Simulation summary

At the LDA+U level, NaPuCO5 [P6_3/mmc, No. 194] (+3.6% biaxial strain in the (11-20) plane, other dimensions held) shows a net magnetization of 0.38 Bohr magnetons per atom.
At the DFT (PBEsol) level, PdNi2BiIn6 [Pm, No. 6] shows a cell volume per atom of 21.5 A^3/atom.